According to r2SCAN molecular dynamics, the recoil ejection of N from the surface of pristine (10-10) facet of AlN (0.93 nm² slab at 0 K, outermost N with 3 bonds to substrate Al, launched at 11.28 eV along the outward normal, single run) has a maximum force opposing ejection of the N atom of 6.37 eV/Å, a height of the N atom above its initial position when the force peaks of 1.16 angstrom, an ejection angle from the surface normal as the N clears the surface of 40 degrees, a kinetic energy of N parallel to the surface at the moment of escape of 0.63 eV, a substrate kinetic energy as the nitrogen atom escapes from the surface of 0.42 eV and a largest slab-atom displacement at the moment the ejected N comes clear of 0.71 angstrom.
According to r2SCAN molecular dynamics, the recoil ejection of N from the surface of pristine (10-10) facet of GaN (kick 50° from the outward normal at a random open azimuth to the N atom, which has 3 N-Ga bonds to the surface and is outermost, 0.99 nm² cell at 0 K, one trajectory after a recoil of 8.592 eV) has a maximum force opposing ejection of the N atom of 3.56 eV/Å, a height of the N atom above its initial position when the force peaks of 1.02 angstrom, an ejection angle from the surface normal as the N clears the surface of 58 degrees, a kinetic energy of N parallel to the surface at the moment of escape of 1.00 eV, a substrate kinetic energy as the nitrogen atom escapes from the surface of 0.63 eV and a largest slab-atom displacement at the moment the ejected N comes clear of 0.46 angstrom.